Calculated properties

compound, symmetry, system, method, result
Na2Zn7Sn2As8, P42/nmc, -, HSE06 hybrid DFT, calculated minimum vertical gap between the valence and conduction bands 0.47 eV
Be9Zn3As4Te6, "C222, No. 21", (061)-oriented surface, r2SCAN meta-GGA, surface energy γ 0.5 J m-2